Hf2TiSe6 (hafnium titanium selenide) [R-3, no. 148], +1.5% biaxial strain in the (0001) plane | rVV10 (remark: doubtful: the gap is so narrow that the bands may be crossed or inverted) | calculated min. direct gap 0.434 eV
ReFeB2 (rhenium iron boride) [Amm2, no. 38] | DFT-r2SCAN | a-axis length 3.026 Å | unit-cell edge length b 3.010 Å | lattice parameter c 8.001 Å | mass density 12.02 g cm⁻³ | mean nearest-neighbor separation 2.023 Å